bare m-HfO2(-111) surface, surface O atom (bonded to 2 Hf, and to Si of the adsorbate; 0.1 Å above the adsorbate-free surface's top heavy atom) beside reacted SiI4 (split into I3Si (on Hf and O) and I (on Hf)), adsorbate coverage of 0.76 per nm² | r2SCAN ΔSCF on r2SCAN+rVV10 geometries (remark: its lab check passed, but had no case like this; other products may be lower) | O 1s binding energy (referenced to the vacuum level of the adsorbate-free surface, calibrated to one measured line): 536.79 eV | O 1s relative binding energy (substrate line set to zero): 1.31 eV | initial-state contribution to the O 1s core-level shift relative to the substrate peak: 0.86 eV | O 1s XPS shift due to final-state effects, measured from the substrate's own peak: 0.45 eV
hydroxylated α-cristobalite SiO2(101) (single silanols, 4.9 OH/nm²), O atom (in C4H12NOSi; bonded to H and Si; accepting an H bond from O, donating an H bond to O) of the adsorbed product of the step O-SiH2(NHtBu)* + OH → O-SiH(NHtBu)(OH)* + H (earlier: SiH2(NHtBu)2 binds at O-H and loses NHtBu as tBuNH2), adsorbate coverage of 0.61 per nm² | PBEsol ΔSCF on r2SCAN+rVV10 geometries (remark: its lab check passed, but had no case like this; the product may have lower forms) | O 1s binding energy (referenced to the vacuum level of the adsorbate-free surface, calibrated to one measured line): 537.99 eV | O 1s relative binding energy (substrate line set to zero): 0.05 eV